| Compound | Method | Remark | Hirshfeld charge on the Ir in the product [e] |
|---|---|---|---|
| the gas-phase oxidative addition IrH(PF3)3 + CH3OH → IrH2(CH3O)(PF3)3 | ωB97X-D3(BJ) | a species has a lower, rearranged form; a species is a high-lying triplet, not what would really form | -0.07 |